We ran ωB97M-V//ωB97X-D3(BJ) on gas-phase fragmentation of the SiF4⁻ anion to F⁻ and neutral SiF3 (remark: not checked against measurements; the ion is at best metastable) and found that its ΔE of dissociation at 0 K is 3.32 eV.
We ran PBE0-D3(BJ)//ωB97X-D3(BJ) on the dissociative attachment process e + RuBr2(CO) → Br⁻ + RuBr(CO) in the gas phase (remark: not checked against measurements; a ground state's spin is unsure) and found that its thermodynamic threshold energy at 0 K is -0.29 eV.
We ran r2SCAN with half a core hole on an O atom (of a hydroxyl; neighbours Ga at 1.85 Å (which has 4 O), Zn at 2.12 Å (5 O); H at 0.968 Å; 0.97 Å from the defect) at interstitial H (charge +1; as a hydroxyl; nearest metals Ga at 2.4 Å, Zn at 2.5 Å, Zn at 2.8 Å, Zn at 2.9 Å and Zn at 2.9 Å) in amorphous multicomponent oxide with In, Ga and Zn cations in a mole ratio of 1:3:2 (convolved with a 1 eV broadening function, energies calibrated on the observed peak of ZnO) (remark: such values missed their lab check; a learned potential made the glass) and found that its rising-edge energy at 0.25 Mb in the O K-edge absorption spectrum is 533.58 eV, its spectral centroid E_c of the oxygen K-edge absorption in the range 528 to 548 eV is 540.09 eV, its oxygen K-edge absorption peak energy (1st of 3 peaks) is 537.8 eV, its energy of the 2nd of 3 peaks in the O K-edge XANES is 540.0 eV and its energy position of peak 3 of 3 in the O K-edge absorption spectrum is 542.4 eV.
We ran B2GP-PLYP-D3(BJ)//ωB97X-D3(BJ) on gaseous i-C3F7OCH3 (name: heptafluoroisopropyl methyl ether) (remark: not checked against measurements) and found that its electron affinity (adiabatic, anion in loosely held pieces) is 0.77 eV and its VDE of the anionic complex of weakly interacting fragments is 5.00 eV.
When the gas-phase ion-pair formation e⁻ + AlMe(SMe) → AlMe⁺ + SMe⁻ + e⁻ is calculated with ωB97M-V//ωB97X-D3(BJ) (remark: not checked against measurements), the thermodynamic threshold energy at 0 K is 8.11 eV.
When one tungsten atom on free-standing graphene with a six-atom hole (one ring) whose 6 rim atoms each carry one hydrogen atom (saddle-point geometry for through-sheet diffusion) is calculated with r2SCAN+rVV10, the out-of-plane distance from the centre plane of the sheet is 0.38 Å, the Bader effective charge of W, positive for electron loss is 0.92 e, the Hirshfeld spin population of W, N↑ − N↓ is 2.95 μB, the total spin moment M_tot is 4 μB, the nearest-neighbor W–H distance is 1.78 Å and the nearest-neighbor W–C distance is 2.08 Å.
When Ca:Hf0.5Zr0.5O2, tetragonal P42/nmc, 3.12% cation-site substitution with 1.56% compensating and 1.56% additional uncompensated O-site vacancies (fully relaxed, single Zr16Hf15CaO62 SQS) is calculated with r2SCAN+rVV10 (remark: this method missed its lab check), the energy difference from the polar Pca2_1 phase, E − E(Pca2_1) is 30.6 meV per formula unit.
When substitutional Ta on Cu sites at the θ-CuAl2 (101)[010] symmetric tilt boundary (number of solute atoms per unit GB area = 1.08 nm⁻²) is calculated with PBEsol (remark: not checked against measurements; a lower structure of the clean boundary exists), the segregation energy at the most favourable site relative to the corresponding bulk CuAl2 site, negative if bound is -0.28 eV.
We ran HSE06 on r2SCAN geometries on a Zn atom (bonded to 5 O; 2.86 Å from the defect) at interstitial H (charge -1; as a hydroxyl; nearest metals Ga at 2.4 Å, Ga at 2.6 Å, Zn at 2.9 Å, In at 2.9 Å and Zn at 3.0 Å) in amorphous InGaZnO4 (remark: such values missed their lab check; a learned potential made the glass; it may ionize in a larger cell; metals trap two of the electrons, and in HSE06 such forms are almost never as stable as charge +1; includes a lasting rearrangement of the glass) and found that its ⁶⁷Zn C_Q is -18.5 MHz.
When SrAlSi [P-6m2] is calculated with r2SCAN + Boltzmann transport with electron-phonon scattering (remark: this method missed its lab check), the phonon-limited electrical resistivity along a at 295 K is 40.3 uOhm cm, the electrical resistivity due to phonon scattering at 295 K, current along c is 111 uOhm cm, the electron-phonon resistivity ρ_e-ph at 295 K (inverse of the orientationally averaged conductivity) is 51.2 uOhm cm and the carrier mean free path of the electrons at 295 K, as the ρλ product over the electron-phonon resistivity is 3.69 nm.
When gaseous V(NMe2)3 (name: tris(dimethylamido)vanadium) is calculated with binary-encounter-Bethe (BEB) theory on Hartree-Fock orbitals with an ωB97M-V threshold (remark: not checked against measurements; Hartree-Fock's electronic state may differ from DFT's), the peak electron-impact total ionization cross section (TICS) is 26.9 Å² and the electron energy at which the ionization cross section peaks is 77 eV.
When wz-AlN:Mg,W with 25% Mg and 8.33% W as percentages of all cation sites (stress-free, Al32Mg12W4N48 SQS supercell, one configuration, monodomain) is calculated with HSE06 (remark: the same calculation in r2SCAN+rVV10 missed its lab check), the d33 is 10.3 pm/V, the d31 is -3.8 pm/V, the d15 is -2.8 pm/V and the effective piezoelectric coefficient d33,f of a clamped film along c is 7.14 pm/V.
When an isolated pair of neutral Li and Ba atoms (lowest electronic state found, head-on collision, by centre-of-mass energy) is calculated with scalar-relativistic PBE0 (remark: not checked against measurements), the minimum interatomic separation R_min in a collision at 1 eV is 2.314 Å, the minimum interatomic separation R_min in a collision at 3 eV is 1.839 Å, the minimum interatomic separation R_min in a collision at 10 eV is 1.456 Å, the minimum interatomic separation R_min in a collision at 30 eV is 1.133 Å, the minimum interatomic separation R_min in a collision at 100 eV is 0.797 Å and the minimum interatomic separation R_min in a collision at 300 eV is 0.558 Å.
We ran r2SCAN on V substituting for Au at the (111) coherent twin boundary in gold (Au) [Fm-3m] (remark: an electronic state is unsure) and found that its m_V at the fault-plane nearest site is 2.53 μB and its m_V away from the fault (bulk-like site) is 2.53 μB.
We ran r2SCAN ΔSCF on r2SCAN+rVV10 geometries on a surface O atom (bonded to H and Si, and to Ge of the adsorbate; donating an H bond to O; level with the adsorbate-free surface's top heavy atom) beside intact adsorbed GeCl2 on low-cristobalite SiO2 (101) facet terminated by single silanols at 4.9/nm² (areal coverage of 0.61 per square nanometer) (remark: its lab check passed, but had no case like this) and found that its oxygen 1s ionisation energy referred to the adsorbate-free surface's vacuum level after calibration against a single measured line is 539.28 eV, its E_B(O 1s) − E_B(substrate O 1s) is 1.31 eV, its initial-state component of the O 1s binding energy shift with respect to the substrate line is 1.40 eV and its relaxation contribution to the O 1s chemical shift with respect to the substrate peak is -0.09 eV.
When the gas-phase silylation SiH2I2 + Si2H6 → SiH3SiH2I + SiH3I is calculated with PW6B95-D3(BJ)//ωB97X-D3(BJ) (remark: not checked against measurements), the enthalpic barrier at 298 K from infinitely separated reactants along the singlet reaction path is 191.6 kJ/mol.